With DFT (r2SCAN), we obtain for GdAl22Si6BO48 in Pm, no. 6 an average volume per atom of 9.5 Å^3/atom.
With optB86b-vdW, we obtain for ordered Sn0.5Ge0.5Te0.5Se0.5 in Pmc21, no. 26 a D_calc of 6.02 g/cm3.